DFT results

r2SCAN+rVV10//rev-vdW-DF2 run on the reaction H2O2* → 2 OH* on Ir(111) precovered with 1.9 (EtCp) per nm², 1.61 nm² cell (remark: not checked against measurements) finished: reaction energy (each species adsorbed separately) = -2.62 eV
rev-vdW-DF2 run on the reaction AlCl2I* → AlCl2* + I* on Al-terminated NiAl(100) (remark: this method puts whole depositions too far uphill) finished: reaction energy (each species adsorbed separately) = -0.13 eV